Calculated properties

At the DFT (r2SCAN) level, Ag3Sn2Si3P6 (211) in I-43m (remark: may be polar) shows a surface energy γ of 0.90 J m⁻².